Calculated properties

Q: What does r2SCAN give for CdIn2SnAs4 (I-42m)?
A: The heat of formation is -0.29 eV per atom.

Task: estimate the r²SCAN+U result for Ca2Mn3O8 (C2/m).
Answer: heat of formation -2.43 eV per atom

Q: What does vdW-DF-cx give for Hf2Te3 (R-3)?
A: The heat of formation is -0.77 eV per atom.

Q: What does r2SCAN give for Ca2Sb (I4/mmm)?
A: The heat of formation is -1.06 eV per atom.